Calculations on the band of the antisymmetric C-H stretch of CH3 bonded to N (mixed with the antisymmetric C-H stretch of CH3 bonded to C; the higher in wavenumber of 2 such; 6 modes per cell) at the reacting site after the step Hf(NEtMe)4 → Hf(NEtMe)3* + NEtMe* on adsorbate-free Si(100) with tilted dimers in a p(2×2) arrangement (1.2 nm² supercell) with rev-vdW-DF2 (remark: the product may have lower forms) yield a harmonic wavenumber (intensity-weighted mean) of 2981 cm-1.